{"compound": "aqueous oxidation of the Si(OH)F-Si back bond at an edge site of an H-capped Si10 cluster modelling silicon (100), by peracetic acid with HF", "system": "3 further explicit waters, etchant at 1 mol/L, its parts already together, multistep oxidation", "method": "LC-ωPBE-D3(BJ)/SMD//B3LYP-D4", "remark": "this method missed its lab check; in ωB97M-V/SMD it lies below a neighboring minimum, so is no barrier from that side", "Gibbs energy of activation for TS1 measured from the separated reactants (Si-O formation and H transfer, 25 °C) [kJ mol⁻¹]": 42.9, "Gibbs energy ΔG of transition state 2 (transfer of hydrogen) relative to the infinitely separated reactants at 25 °C [kJ mol⁻¹]": 40.9}
{"compound": "aqueous cleavage of the Si-N bond of Si(SiH3)2(NH2)-NHSiH3 (a cluster model of silicon-rich nitride) by water (helped by H3PO4)", "system": "3 further explicit waters, etchant at 1 mol/L, associative path", "method": "LC-ωPBE-D3(BJ)/SMD//B3LYP-D4", "remark": "this method missed its lab check; no saddle was found, so a constrained structure stands in for it", "G_rel of the 1st TS (forming Si–O bond, 25 °C, zero at separated reactants) [kJ mol⁻¹]": 13.6, "TS6 Gibbs energy vs. free reactants (Si-N bond rupture, 25 °C) [kJ mol⁻¹]": -11.2}
{"compound": "aqueous cleavage of the Ga-O bond of [Ga(OH)3-OSi(OH)3]⁻ (a cluster model of a silicate of Ga) by HF with H3O⁺", "system": "3 further explicit waters, etchant at 1 mol/L, its parts already together, a path on which the metal first binds the new group", "method": "r²SCAN-D4/SMD//B3LYP-D4", "remark": "this method missed its lab check; includes the metal's uptake of water; the metal may hold too few waters; forms with a further bridge, which can be much lower, were left out", "G_rel of the 1st TS (forming Ga–F bond, 25 °C, zero at separated reactants) [kJ mol⁻¹]": -27.5}
{"compound": "the aqueous cleavage of the Ge-Si bond of Ge(SiH3)2(OH)-SiH3 (a cluster model of SiGe) by water (helped by NH3)", "system": "3 further explicit waters, etchant at 1 mol/L, associative path", "method": "LC-ωPBE-D3(BJ)/SMD//B3LYP-D4", "remark": "this method missed its lab check; in ωB97M-V/SMD it lies below a neighboring minimum, so is no barrier from that side", "Gibbs energy of activation for TS1 measured from the separated reactants (Ge-O formation and H transfer, 25 °C) [kJ mol⁻¹]": 40.5}
{"compound": "the aqueous cleavage of the Ge-Si bond of GeH2(OH)-SiH3 (a cluster model of SiGe) by F⁻ with NH4⁺", "system": "3 further explicit waters, etchant at 1 mol/L, its parts already together, associative path", "method": "PBE0-D3(BJ)/SMD//B3LYP-D4", "remark": "this method missed its lab check; no saddle was found, so a constrained structure stands in for it", "G_rel of the 1st TS (forming Ge–F bond, 25 °C, zero at separated reactants) [kJ mol⁻¹]": 43.7, "free energy of the second transition state (Ge–Si bond breaking) relative to the isolated reactants at 25 °C [kJ mol⁻¹]": 135.0}
{"compound": "the aqueous cleavage of the Ge-Ge bond of Ge(GeH3)(OH)F-GeH3 (a cluster model of germanium) by water", "system": "3 further explicit waters, in pure water, associative path", "method": "ωB97M-V/C-PCM//B3LYP-D4", "remark": "this method missed its lab check; in ωB97M-V/SMD it lies below a neighboring minimum, so is no barrier from that side", "G_rel of the 1st TS (Ge–O formation with 2-fold H transfer, 25 °C, separated reactants as reference) [kJ mol⁻¹]": 67.0, "Gibbs free energy change at 25 °C from the isolated reactants to the third transition state (transfer of hydrogen) [kJ mol⁻¹]": 135.8}
{"compound": "Ge-O bond-breaking step in wet etching of SiGe (modeled by the GeH2(SiH3)-OH cluster) by liquid water", "system": "3 further explicit waters, in pure water, associative path", "method": "PBE0-D3(BJ)/SMD//B3LYP-D4", "remark": "this method missed its lab check; in ωB97M-V/SMD it lies below a neighboring minimum, so is no barrier from that side", "G_rel of the 1st TS (Ge–O formation with 2-fold H transfer, 25 °C, separated reactants as reference) [kJ mol⁻¹]": 96.3, "Gibbs free energy of TS2 (Ge–O bond cleavage with 2 H transfers) relative to the separated reactants at 25 °C [kJ mol⁻¹]": 95.7}
{"compound": "Si-H bond scission in SiF3-H by HF2⁻ with NH4⁺ in water", "system": "3 further explicit waters, etchant at 1 mol/L, its parts already together, associative path", "method": "ωB97M-V/C-PCM//B3LYP-D4", "remark": "this method missed its lab check; no saddle was found, so a constrained structure stands in for it", "Gibbs energy of activation for TS1 measured from the separated reactants (Si-O formation and H transfer, 25 °C) [kJ mol⁻¹]": 36.6}
{"compound": "reaction of Si(NHSiH3)(NH2)2-NHSiH3 (cluster model of silicon nitride) with HO2⁻ in water that cleaves the Si-N bond of the cluster while leaving the O-O bond of HO2⁻ intact", "system": "3 further explicit waters, etchant at 1 mol/L, associative path", "method": "PBE0-D3(BJ)/SMD//B3LYP-D4", "remark": "this method missed its lab check; in ωB97M-V/SMD it lies below a neighboring minimum, so is no barrier from that side", "G_rel of the 1st TS (forming Si–O bond, 25 °C, zero at separated reactants) [kJ mol⁻¹]": 39.6}
{"compound": "the aqueous oxidation of the Ge-Ge bond of Ge(GeH3)(OH)2-GeH3 (a cluster model of germanium) by peracetic acid", "system": "3 further explicit waters, etchant at 1 mol/L, multistep oxidation", "method": "ωB97M-V/C-PCM//B3LYP-D4", "remark": "this method missed its lab check", "Gibbs energy of activation for TS1 measured from the separated reactants (Ge-O formation and H transfer, 25 °C) [kJ mol⁻¹]": 78.7, "G_rel of the intermediate (adduct, 25 °C, separated reactants as reference) [kJ mol⁻¹]": 27.6}
{"compound": "the aqueous oxidation of the Si-Ge bond of Si(GeH3)2(OH)-GeH3 (a cluster model of SiGe) by H2SO5", "system": "3 further explicit waters, etchant at 1 mol/L, its parts already together, multistep oxidation", "method": "ωB97M-V/C-PCM//B3LYP-D4", "remark": "this method missed its lab check; in ωB97M-V/SMD it lies below a neighboring minimum, so is no barrier from that side", "G_rel of the 1st TS (Si–O formation with 2-fold H transfer, 25 °C, separated reactants as reference) [kJ mol⁻¹]": 76.1}
{"compound": "the aqueous cleavage of the Ge-Si bond of Ge(SiH3)(OH)2-SiH3 (a cluster model of SiGe) by HF2⁻", "system": "6 further explicit waters, etchant at 1 mol/L, associative path", "method": "LC-ωPBE-D3(BJ)/SMD//B3LYP-D4", "remark": "this method missed its lab check; no saddle was found, so a constrained structure stands in for it", "G_rel of the 1st TS (forming Ge–F bond, 25 °C, zero at separated reactants) [kJ mol⁻¹]": 61.5}
{"compound": "aqueous In-O scission with HCl as the etching species (InF2(H2O)-OIn(OH)2(H2O) cluster for In2O3)", "system": "3 further explicit waters, etchant at 1 mol/L, its parts already together, a path on which the metal first binds the new group", "method": "ωB97M-V/SMD//B3LYP-D4", "remark": "this method missed its lab check; includes the metal's uptake of water; the metal may hold too few waters; forms with a further bridge, which can be much lower, were left out", "G_rel of the 1st TS (forming In–Cl bond, 25 °C, zero at separated reactants) [kJ mol⁻¹]": -91.6, "G(intermediate) − G(separated reactants) at 25 °C (bond intact, new non-aqua ligand on the metal) [kJ mol⁻¹]": -138.1, "free energy of the second transition state (In–O bond breaking) relative to the isolated reactants at 25 °C [kJ mol⁻¹]": -99.2, "free energy of the product complex with respect to the isolated reactants at 25 °C [kJ mol⁻¹]": -110.7}
{"compound": "the aqueous cleavage of the Ti-O bond of Ti(OH)3-OTi(OH)3 (a cluster model of TiO2) by HF2⁻", "system": "3 further explicit waters, etchant at 1 mol/L, a path on which the metal first binds the new group", "method": "r²SCAN-D4/SMD//B3LYP-D4", "remark": "this method missed its lab check; includes the metal's uptake of water; the metal may hold too few waters; forms with a further bridge, which can be much lower, were left out", "G_rel of the 1st TS (forming Ti–F bond, 25 °C, zero at separated reactants) [kJ mol⁻¹]": -3.9, "G(TS2) − ΣG(isolated reactants) for the Ti–F bond-forming step at 25 °C [kJ mol⁻¹]": -21.5, "Gibbs free energy of TS3 (Ti-O bond cleavage) relative to the separated reactants at 25 °C [kJ mol⁻¹]": -18.0}
{"compound": "cleavage by HF in water of the Si-O bond linking SiH(CH3)2 and OSiH3 in a cluster model of a silylated oxide or low-k film", "system": "3 further explicit waters, etchant at 1 mol/L, associative path", "method": "r²SCAN-D4/SMD//B3LYP-D4", "remark": "this method missed its lab check; in ωB97M-V/SMD it lies below a neighboring minimum, so is no barrier from that side", "G_rel of the 1st TS (Si–F formation with 2-fold H transfer, 25 °C, separated reactants as reference) [kJ mol⁻¹]": 73.2}
{"compound": "acid hydrolysis of the Ge–O bond in the SiGe cluster model GeH(SiH3)2-OH by aqueous H3O⁺", "system": "3 further explicit waters, etchant at 1 mol/L, associative path", "method": "r²SCAN-D4/SMD//B3LYP-D4", "remark": "this method missed its lab check; in ωB97M-V/SMD it lies below a neighboring minimum, so is no barrier from that side", "Gibbs energy of activation for TS1 measured from the separated reactants (Ge-O formation and H transfer, 25 °C) [kJ mol⁻¹]": 22.6}
{"compound": "oxidative attack of H2O2 on the Si–Ge bond of the Si(OH)F2–GeH3 cluster model of SiGe in water", "system": "3 further explicit waters, etchant at 1 mol/L, multistep oxidation", "method": "LC-ωPBE-D3(BJ)/SMD//B3LYP-D4", "remark": "this method missed its lab check; in ωB97M-V/SMD it lies below a neighboring minimum, so is no barrier from that side", "Gibbs energy of activation for TS1 measured from the separated reactants (Si-O formation and H transfer, 25 °C) [kJ mol⁻¹]": 46.3}
{"compound": "Si–O bond cleavage in Si(OH)3-OH by H2O in the aqueous phase", "system": "2 further explicit waters, in pure water, associative path", "method": "ωB97M-V/SMD//B3LYP-D4", "remark": "this method missed its lab check; in ωB97M-V/SMD it lies below a neighboring minimum, so is no barrier from that side", "G_rel of the 1st TS (Si–O formation with 2-fold H transfer, 25 °C, separated reactants as reference) [kJ mol⁻¹]": 95.8, "Gibbs free energy of TS2 (Si–O bond cleavage with 2 H transfers) relative to the separated reactants at 25 °C [kJ mol⁻¹]": 96.4}
{"compound": "the aqueous cleavage of the Al-O bond of Al(OH)2(H2O)-OAl(OH)2(H2O) (a cluster model of Al2O3) by HCl", "system": "3 further explicit waters, etchant at 1 mol/L, its parts already together, a path on which the metal first binds the new group", "method": "ωB97M-V/C-PCM//B3LYP-D4", "remark": "this method missed its lab check; includes the metal's uptake of water; the metal may hold too few waters; forms with a further bridge, which can be much lower, were left out", "Gibbs energy of activation for TS1 measured from the separated reactants (Al-Cl formation and H transfer, 25 °C) [kJ mol⁻¹]": -45.5, "G(intermediate) − G(separated reactants) at 25 °C (bond intact, new non-aqua ligand on the metal) [kJ mol⁻¹]": -67.7, "free energy of the product complex with respect to the isolated reactants at 25 °C [kJ mol⁻¹]": -44.1}
{"compound": "Sn–N bond-breaking reaction of Sn(OH)3-NHSn(OH)3 (a cluster representing an oxidized tin nitride surface) with F⁻ in water", "system": "3 further explicit waters, etchant at 1 mol/L, a path on which the metal first binds the new group", "method": "r²SCAN-D4/SMD//B3LYP-D4", "remark": "this method missed its lab check; includes the metal's uptake of water; the metal may hold too few waters; forms with a further bridge, which can be much lower, were left out", "Gibbs energy of activation for TS1 measured from the separated reactants (Sn-F formation and H transfer, 25 °C) [kJ mol⁻¹]": -91.5, "free energy of the second transition state (Sn–N bond breaking) relative to the isolated reactants at 25 °C [kJ mol⁻¹]": -77.4}
{"compound": "acid hydrolysis of the Si–C bond in the low-k organosilicate cluster model Si(OH)3-CH3 by aqueous H3O⁺", "system": "4 further explicit waters, etchant at 1 mol/L, dissociative path", "method": "ωB97M-V/C-PCM//B3LYP-D4", "remark": "this method missed its lab check; a structure keeps a stray imaginary mode; probably too high, as the hydronium must stay beside the bond", "Gibbs energy of the first transition state relative to the separated reactants (Si-C breaks and H transfer, 25 °C) [kJ/mol]": 165.4}
{"compound": "the aqueous oxidation of the Si-Si bond of SiF2-Si on an edge of a ten-atom cage cut from silicon and capped with H, as on a (100) face (a cluster model of silicon) by H2O2 with HCl", "system": "3 further explicit waters, etchant at 1 mol/L, its parts already together, multistep oxidation", "method": "PBE0-D3(BJ)/SMD//B3LYP-D4", "remark": "this method missed its lab check; in ωB97M-V/SMD it lies below a neighboring minimum, so is no barrier from that side", "Gibbs energy of activation for TS1 measured from the separated reactants (Si-O formation and H transfer, 25 °C) [kJ mol⁻¹]": 58.5}
{"compound": "aqueous etch step in which HF breaks the Si-O bond of the Sn-silicate cluster Si(OH)3-OSn(OH)3", "system": "3 further explicit waters, etchant at 1 mol/L, associative path", "method": "r²SCAN-D4/SMD//B3LYP-D4", "remark": "this method missed its lab check; includes the metal's uptake of water; the metal may hold too few waters; forms with a further bridge, which can be much lower, were left out", "G_rel of the 1st TS (forming Si–F bond, 25 °C, zero at separated reactants) [kJ mol⁻¹]": -16.5, "ΔG(INT1, adduct) at 25 °C relative to separated reactants [kJ mol⁻¹]": -25.1, "ΔG(separated reactants → TS2) at 25 °C with 2 H transfers in TS2 [kJ mol⁻¹]": -14.1, "ΔG(separated reactants → adduct Int2) at 25 °C [kJ mol⁻¹]": -43.5, "Gibbs free energy of TS3 (Si-O bond cleavage) relative to the separated reactants at 25 °C [kJ mol⁻¹]": -27.5}
{"compound": "Si-Ge cleavage by aqueous HF/HCl in a Si(GeH3)(OH)2-GeH3 cluster representing SiGe", "system": "3 further explicit waters, etchant at 1 mol/L, its parts already together, associative path", "method": "LC-ωPBE-D3(BJ)/SMD//B3LYP-D4", "remark": "this method missed its lab check", "Gibbs energy of activation for TS1 measured from the separated reactants (Si-F formation and H transfer, 25 °C) [kJ mol⁻¹]": 51.5, "ΔG(INT1, adduct) at 25 °C relative to separated reactants [kJ mol⁻¹]": 23.6, "ΔG(separated reactants → adduct Int2) at 25 °C [kJ mol⁻¹]": 69.2, "Gibbs free energy of TS3 (Si-Ge bond cleavage) relative to the separated reactants at 25 °C [kJ mol⁻¹]": 97.1, "free energy of the third intermediate, with the bond cleaved and a new group attached to the centre, with respect to the isolated reactants at 25 °C [kJ mol⁻¹]": 80.9}
{"compound": "Si-Si bond cleavage in SiH2(SiH3)-SiH3 (a cluster model of silicon) by OH⁻ in aqueous solution", "system": "1 further explicit water, etchant at 1 mol/L, associative path", "method": "r²SCAN-D4/SMD//B3LYP-D4", "remark": "this method missed its lab check; the vibrations don't confirm a saddle; with so few waters the separated reactants lie too high, so the etchant seems too reactive", "G_rel of the 1st TS (forming Si–O bond, 25 °C, zero at separated reactants) [kJ mol⁻¹]": 32.4}
{"compound": "aqueous Sc-O scission with HCl as the etching species (Sc(OH)F(H2O)-OSc(OH)2(H2O) cluster for Sc2O3)", "system": "3 further explicit waters, etchant at 1 mol/L, its parts already together, a path on which the metal first binds the new group", "method": "ωB97M-V/C-PCM//B3LYP-D4", "remark": "this method missed its lab check; includes the metal's uptake of water; the metal may hold too few waters; forms with a further bridge, which can be much lower, were left out", "G_rel of the 1st TS (forming Sc–Cl bond, 25 °C, zero at separated reactants) [kJ mol⁻¹]": -136.7, "G(intermediate) − G(separated reactants) at 25 °C (bond intact, new non-aqua ligand on the metal) [kJ mol⁻¹]": -185.0, "free energy of the second transition state (Sc–O bond breaking) relative to the isolated reactants at 25 °C [kJ mol⁻¹]": -126.8}
{"compound": "aqueous cleavage of the Ge-O bond of Ge(GeH3)2(OH)-OGeH3 (a cluster model of germanium's native oxide) by H2O2 (keeping its O-O bond)", "system": "3 further explicit waters, etchant at 1 mol/L, associative path", "method": "ωB97M-V/SMD//B3LYP-D4", "remark": "this method missed its lab check; in ωB97M-V/SMD it lies below a neighboring minimum, so is no barrier from that side", "G_rel of the 1st TS (Ge–O formation with 2-fold H transfer, 25 °C, separated reactants as reference) [kJ mol⁻¹]": 89.0, "Gibbs energy ΔG of transition state 2 (transfer of hydrogen) relative to the infinitely separated reactants at 25 °C [kJ mol⁻¹]": 87.7}
{"compound": "attack of HF2⁻, accompanied by NH4⁺, that cleaves the Ge–Si bond of GeH(OH)2-SiH3 (a molecular model of SiGe) in water", "system": "3 further explicit waters, etchant at 1 mol/L, its parts already together, associative path", "method": "ωB97M-V/SMD//B3LYP-D4", "remark": "this method missed its lab check; no saddle was found, so a constrained structure stands in for it", "G_rel of the 1st TS (forming Ge–F bond, 25 °C, zero at separated reactants) [kJ mol⁻¹]": 55.6}
{"compound": "the aqueous oxidation of the Si-H bond of SiH2(NH2)-H (a cluster model of hydrogen-rich nitride or polysilazane) by peracetic acid", "system": "3 further explicit waters, etchant at 1 mol/L, multistep oxidation", "method": "PBE0-D3(BJ)/SMD//B3LYP-D4", "remark": "this method missed its lab check; no saddle was found, so a constrained structure stands in for it", "G_rel of the 1st TS (forming Si–O bond, 25 °C, zero at separated reactants) [kJ mol⁻¹]": 32.6}
{"compound": "aqueous Ga-O scission with HF as the etching species (GaF2(H2O)-OGa(OH)2(H2O) cluster for Ga2O3)", "system": "3 further explicit waters, etchant at 1 mol/L, a path on which the metal first binds the new group", "method": "PBE0-D3(BJ)/SMD//B3LYP-D4", "remark": "this method missed its lab check; includes the metal's uptake of water; the metal may hold too few waters; forms with a further bridge, which can be much lower, were left out", "Gibbs energy of activation for TS1 measured from the separated reactants (Ga-F formation and H transfer, 25 °C) [kJ mol⁻¹]": 5.6, "G(intermediate) − G(separated reactants) at 25 °C (bond intact, new non-aqua ligand on the metal) [kJ mol⁻¹]": -29.1, "free energy of the product complex with respect to the isolated reactants at 25 °C [kJ mol⁻¹]": -9.9}
{"compound": "Si-Si bond cleavage in SiHF2-SiH3 (a cluster model of silicon) by NH2O⁻ in aqueous solution", "system": "3 further explicit waters, etchant at 1 mol/L, associative path", "method": "ωB97M-V/C-PCM//B3LYP-D4", "remark": "this method missed its lab check; no saddle was found, so a constrained structure stands in for it", "G_rel of the 1st TS (forming Si–O bond, 25 °C, zero at separated reactants) [kJ mol⁻¹]": 30.0}
{"compound": "cleavage of the Si–Br bond by water, assisted by H3PO4, in the Si(SiH3)3–Br cluster model of halogen-etched silicon in aqueous solution", "system": "3 further explicit waters, etchant at 1 mol/L, associative path", "method": "ωB97M-V/C-PCM//B3LYP-D4", "remark": "this method missed its lab check; no saddle was found, so a constrained structure stands in for it", "G_rel of the 1st TS (forming Si–O bond, 25 °C, zero at separated reactants) [kJ mol⁻¹]": 34.7}